| Crystal | Space group | System | Functional | Result |
|---|---|---|---|---|
| (11-20)-oriented rhombohedral Al2Cu3Co surface | #166 | 5.8 Å film | DFT (PBEsol) | surface energy 1.36 J/m² |
| (110)-oriented B2 FeCo surface | #221 | 8.0 Å film | DFT (PBEsol) | work function 4.94 eV |
| orthorhombic gallium mononitride | #36 | zinc substitutional on gallium, under -1.2% of biaxial strain in the (11-20) plane, 1 in 16 | PBEsol0 | calculated gap between filled and empty levels 0.000 eV |
| WMoGe2Si2 | Cmmm | - | PET-MAD-S 1.6 (machine-learned potential) | formation energy -0.15 eV per atom |